Compound & Case & Theory & Remark & Change in apparent activation energy relative to the clean surface, both measured from the gas phase [eV] \\
\hline
the reaction CH3CH2I* → CH3CHI* + H* on Ru(0001) precovered with 1.3 dmpd per nm² & 1.59 nm² cell, dmpd: 2,4-dimethylpentadienyl & RPBE//rev-vdW-DF2 & only an estimate, as no saddle converged; the clean surface's cell may differ in width; the clean surface's value is doubtful; further bonds break past the saddle & 0.93 \\